Simulation summary

[CH3][N]1[Si]2[N]([CH3])[C]12[CH3] adsorbed on Ru(10-11) was studied in rev-vdW-DF2 (remark: a bond is so stretched that an adsorbate may be little more than its pieces), where its shortest bond from adsorbate N to surface Ru equals 2.13 Å, its shortest bond from adsorbate Si to surface Ru equals 2.44 Å, its shortest bond from adsorbate C to surface Ru equals 2.16 Å, its longest C-N bond length within the adsorbate equals 1.48 Å, its N-Si bond length within the adsorbate equals 1.90 Å and its C-C bond length within the adsorbate equals 1.51 Å. Si–Si backbond rupture by OH⁻ in an aqueous medium at a Si(100) site modeled as SiH(OH)-Si on an edge of a Si10 cage with H termination (3 extra explicit H2O, [etchant] = 1 M, associative pathway) was studied in ωB97M-V/C-PCM//B3LYP-D4 (remark: this method missed its lab check), where its Gibbs energy barrier at 25 °C (largest rise from the reactants or any minimum reached first) equals 56.5 kJ/mol and its log10 of the Eyring rate per bond in s⁻¹ (25 °C, 1 mol/L of etchant) equals 2.9. An O atom (bonded to N) of intact adsorbed NO on adsorbate-free Ir(111) (at a coverage of 0.98/nm²) was studied in PBEsol ΔSCF on r2SCAN+rVV10 geometries (remark: not checked against measurements), where its core-level O 1s binding-energy shift (relative to O bonded to 2 H in gaseous H2O, after adding the adsorbate-free surface's work function) equals -3.61 eV. Within scalar-relativistic r2SCAN, the isolated neutral Ru–Re diatomic system (lowest state found, positive when the dipole vector (− to +) points toward Re) is found to have a dipole moment (1.4 Å apart) of -0.04 D, a dipole moment (1.5 Å apart) of 0.31 D, a dipole moment (1.6 Å apart) of 0.62 D, a dipole moment (1.8 Å apart) of 0.92 D and a dipole moment (2 Å apart) of 0.51 D. Within r2SCAN+rVV10//PBE0-D3(BJ), the gas-phase reaction AlH2(EtCp) → AlH + EtCpH (EtCpH: 1-ethylcyclopentadiene) (remark: the same calculation in ωB97M-V missed its lab check on main-group barriers; the saddle lies below the separated products; a bond opens before this saddle, over an unknown barrier) is found to have an activation enthalpy at 298 K (one step) of 194.5 kJ/mol. A C dangling bond (backed by three Si, a C adatom on the hollow site) (charge 0; spin moment 1 μB; 0.4 Å into the amorphous SiO2 from the interface at the Si face (0001) of 4H-SiC; nearest its centre are C at 0.0 Å, Si at 2.0 Å and Si at 2.0 Å) in a stack of SiO2/4H-SiC (polar faces, model 4) was studied in PBEsol on HSE06 geometries (remark: atoms' shifts narrowly missed their lab check; one small model of the interface), where its initial-state Si 2p binding-energy shift caused by the defect (one atom 3.6 Å from the defect's centre) equals -0.11 eV, its initial-state O 1s binding-energy shift caused by the defect (one atom 3.7 Å from the defect's centre) equals -0.02 eV, its initial-state Si 2p binding-energy shift caused by the defect (one atom 3.7 Å from the defect's centre) equals -0.01 eV and its initial-state Si 2p binding-energy shift caused by the defect (mean over 2 atoms 3.8 Å from the defect's centre) equals 0.00 eV. Within r2SCAN+rVV10, the reaction Ge-S + HF → Ge-F + H-S of one molecule with one Ge-S bond in GeS2 with an amorphous structure (post-reaction structure for one scissile bond (2.35 Å, chosen for a low TS), attacked Ge center bound to 2 S, leaving-group S to 2 Ge at 83° to the scissile bond) (remark: a learned potential made the glass; the attacked bond doesn't fully break) is found to have a distance from the attacked Ge to the leaving S of 2.79 Å, a distance from the attacked Ge to the molecule's F of 1.81 Å, a distance from the molecule's F to the transferred H of 2.62 Å and a distance from the leaving S to the transferred H of 1.35 Å. Within RPBE on rescaled r2SCAN geometries, a free-standing 0.95 nm diameter [110] nanowire of CuAl2 (I4/mcm) (42 atoms per repeat, as Al28Cu14) (remark: not checked against measurements) is found to have an excess energy over the bulk crystal (0 K) of 0.430 eV/atom and an excess energy per nominal surface area (0 K) of 1.10 J/m².